Simulation summary

When the elementary step BH2OC(CH3)(CHC(CH3)(O))(ads) → acac(ads) + BH2(ads) on the Rh(100) surface (acac: acetylacetonate) is calculated with optB88-vdW//rev-vdW-DF2 (remark: the same calculation in rev-vdW-DF2 missed its lab check; further bonds break past the saddle), the E_a,app (from the gas-phase reactant) is -1.25 eV.
We ran RPBE//rev-vdW-DF2 on the reaction Ru(C2H5)Cp(CO)2* → RuCp(CO)2* + C2H5* on Ru(10-15) precovered with 11.8 H per nm² (1.69 nm² cell) and found that its E_a,app (from the gas-phase reactant) is 1.17 eV.
When bond scission in adsorbed SiBrI3 yielding SiI3* + Br* on the Si/Ti-terminated (131) plane of the C54 polymorph of TiSi2 (Miller indices for a < b < c) is calculated with r²SCAN+rVV10//rev-vdW-DF2 (remark: the same calculation in rev-vdW-DF2 missed its lab check; it probably has a faster way to split; only an estimate, as no saddle converged; a reactant or product has no intact minimum), the E_a,app (from the gas-phase reactant) is -2.70 eV.
We ran rev-vdW-DF2 on AlH(CH3)2(ads) → AlH(CH3)(ads) + CH3(ads) on IrAl(110) (Al/Ir termination, Al precoverage 3.9 nm⁻²) (1.02 nm² of surface per periodic cell) (remark: this method missed its lab check on clean surfaces' barriers; the saddle is mainly another motion than the bond's breaking) and found that its E_a,app (from the gas-phase reactant) is -1.12 eV.